Compound  System  Method  Remark  Result
H-capped silicon (100)-(2×1) surface, one H on each atom of the dimers  reaction SnCl4 → SnCl3* + Cl*, supercell area of 1.18 nm²  HSE06-D3(BJ)//r2SCAN+rVV10  r2SCAN+rVV10 missed its lab check on barriers; an approximate top, which may be no true saddle  reaction barrier from the adsorbed state 1.30 eV; saddle-point energy relative to the isolated reactants 0.73 eV
amorphous HfO₂ with 6.7 OH/nm²  reaction C6H5FN* + H* → FC6H4NH2 at a full inhibitor layer of FC6H4NH2 (bound by FC6H4NH2 + OH* → C6H5NF* + H2O; 3.3 per nm²), supercell area of 1.19 nm²  r2SCAN+rVV10  this method missed its lab check on layers' densities and losses; one patch of a glass that a learned potential made  kinetic barrier 1.13 eV; ΔEr (products adsorbed on the surface) 0.65 eV; reaction energy with products at infinite separation 1.66 eV; desorption energy of the gaseous by-product 1.01 eV
TiN(111), with a full layer of O in the places of the next N, and H on one O in three, carrying the product of O-H* + Ru(EtCp)2 → O-Ru(EtCp)* + EtCpH  reaction Ru(EtCp)* + H2 → RuH(EtCp)* + H* (with that H on an atom that held the fragment), supercell area of 0.93 nm²  optB88-vdW//r2SCAN+rVV10  not checked against measurements; the precursor's own reaction is doubtful; the reference surface relaxed to a lower form  reaction barrier from the adsorbed state 0.60 eV; saddle-point energy relative to the isolated reactants 0.46 eV; reaction energy with the products still adsorbed, referenced to the separated reactants 0.38 eV
methylated amorphous SiO2 (a model of SiOCH), with 2.8 Si-CH3 and 1.4 OH per nm², carrying the product of O-H* + MoCp2H2 → O-MoH2(C5H5)* + CpH  reaction MoH2(C5H5)* + H2 → MoH3(C5H5)* + H* (with that H on an atom that held the fragment), 1.45 nm² cell  rev-vdW-DF2//r2SCAN+rVV10  not checked against measurements; one patch of a glass that a learned potential made; the slab may have a lower form  reaction barrier from the adsorbed state 1.49 eV; saddle-point energy relative to the isolated reactants 1.26 eV; reaction energy with the products still adsorbed, referenced to the separated reactants 1.20 eV
Si₀.₅Ge₀.₅(100)-(2×1) with the dangling bond of each dimer atom saturated by one H  reaction Ge-H* + GeCl4 → Ge-Cl* + GeHCl3, supercell area of 1.22 nm²  rev-vdW-DF2//r2SCAN+rVV10  r2SCAN+rVV10 missed its lab check on barriers; a lower path may exist; one random arrangement of the alloy  reaction barrier from the adsorbed state 0.97 eV; saddle-point energy relative to the isolated reactants 0.65 eV
Cu(100) with a c(2×2) Cl overlayer at half-monolayer coverage in fourfold hollows  reaction Mo(CO)6 → Mo(CO)5* + CO* (and then CO leaves to the gas), supercell area of 1.01 nm²  rev-vdW-DF2//r2SCAN+rVV10  r2SCAN+rVV10 missed its lab check on barriers  reaction barrier from the adsorbed state 1.47 eV; saddle-point energy relative to the isolated reactants 1.15 eV